Calculated properties

Formula  System  Theory  Remark  Work function [eV]
ordered ReS1.5Se0.5  nanosheet  HSEsol  doubtful: this k-mesh is coarse for a metal  4.51
MoZrTaSe6  2D sheet  DFT-HSE06  doubtful: this k-mesh is coarse for a metal  5.31
Ge  two-dimensional (2D) nanosheet  DFT-PBEsol  doubtful  4.59
TiNI  two-dimensional (2D) nanosheet, uniaxial Δa/a<sub>0</sub> = +1%, with a the shortest lattice vector  DFT-PBEsol  -  5.43
TiZrNTe2  sheet  DFT-PBE  doubtful  4.34
WTaSe<sub>4</sub>  two-dimensional (2D) nanosheet, isotropic in-plane strain of +2.25%  DFT-PBEsol  -  5.41
PbGeS<sub>2</sub>Se<sub>2</sub>  two-dimensional (2D) nanosheet, isotropic in-plane strain of +0.8%  DFT-PBE  -  5.94
TaS<sub>2</sub>  two-dimensional (2D) nanosheet, isotropic in-plane strain of +2.4%  PW91  -  6.06
MoNbSe<sub>3</sub>Te  two-dimensional (2D) nanosheet  DFT-PBEsol  doubtful  5.50
CoFeO<sub>4</sub>  two-dimensional (2D) nanosheet, isotropic in-plane strain of +1%  DFT-PBEsol  -  7.40
VAsCl  two-dimensional (2D) nanosheet  DFT-PBE  doubtful  3.79
ordered TiS<sub>1.5</sub>Se<sub>0.5</sub>  two-dimensional (2D) nanosheet, same cell size and shape as Mo<sub>2</sub>S<sub>3</sub>Se  DFT-PBE  doubtful  5.82
TaAsCl  two-dimensional (2D) nanosheet, uniaxial Δa/a<sub>0</sub> = +3.2% at fixed transverse dimensions, with a the shortest lattice vector  AM05  doubtful  5.14
FeS  two-dimensional (2D) nanosheet, same cell size and shape as FeSe  MS2  doubtful  4.92
NbSeTe  two-dimensional (2D) nanosheet  HSE03  doubtful: this k-mesh is coarse for a metal  4.73
TaSe<sub>2</sub>  two-dimensional (2D) nanosheet, uniaxial Δa/a<sub>0</sub> = +3%, with a the shortest lattice vector  DFT-r2SCAN  -  5.53
ordered W<sub>0.5</sub>Mo<sub>0.5</sub>Te<sub>2</sub>  two-dimensional (2D) nanosheet, isotropic in-plane strain of -1%  PBEsol+SOC  -  4.37
ReWS<sub>3</sub>Se  two-dimensional (2D) nanosheet  rVV10  doubtful  4.24
HfVS<sub>2</sub>Se<sub>2</sub>  two-dimensional (2D) nanosheet, isotropic in-plane strain of +1.5%  DFT-PBE  doubtful  5.68
GaSbTe<sub>3</sub>  two-dimensional (2D) nanosheet  DFT-r2SCAN  -  5.12
ordered NbS<sub>1.5</sub>Se<sub>0.5</sub>  two-dimensional (2D) nanosheet  DFT-PBEsol  doubtful  6.00
InSbTe3  sheet, +3% biaxial strain in its plane  DFT-PBE  -  5.14
TiOBr  two-dimensional (2D) nanosheet  DFT-HSE06  doubtful: this k-mesh is coarse for a metal  4.60
CoPd5I2  sheet  DFT-PBEsol  -  4.32
CoCr<sub>3</sub>S<sub>4</sub>Br<sub>4</sub>  two-dimensional (2D) nanosheet, uniaxial Δa/a<sub>0</sub> = +2.4% at fixed transverse dimensions, with a the shortest lattice vector  DFT-PBEsol  -  5.83
MoReS4  sheet, +1% uniaxial strain in its plane, at right angles to a shortest lattice vector  DFT-PBE  -  4.49
C  two-dimensional (2D) nanosheet, isotropic in-plane strain of +2.4%  PW91  -  4.52
MoWTaS<sub>6</sub>  two-dimensional (2D) nanosheet, isotropic in-plane strain of +1.2%  rev-vdW-DF2  -  5.98
NbTaPdTe<sub>6</sub>  two-dimensional (2D) nanosheet  DFT-PBE  -  4.67
GeSb2Se4  sheet, +1.2% biaxial strain in its plane  DFT (LDA)  doubtful  5.91
RuOCl<sub>2</sub>  two-dimensional (2D) nanosheet, isotropic in-plane strain of -1%  DFT-PBEsol  -  5.69
NbO<sub>2</sub>  two-dimensional (2D) nanosheet  DFT-PBE  -  7.05